Computed values

We ran r²SCAN on an O atom (bonded to 2 Ga and 1 Zn; 2.90 Å from the defect) at an O vacancy (charge 0; the missing O was bonded to 2 In and 1 Ga; nearest metals In at 1.0 Å, In at 2.2 Å, Ga at 2.9 Å, Ga at 3.4 Å and Zn at 3.7 Å) in amorphous phase of InGaZnO$_4$ (270 K/ps quench) (remark: not checked against measurements; a learned potential made the glass; the structure isn't a minimum in HSE06; with the core hole its sign may differ) and found that its initial-state O 1s binding energy relative to the average for oxygen in the defect-free film is -0.17 eV and its initial-state contribution to the O 1s binding energy shift, referenced to the same atom with no defect present is -0.29 eV.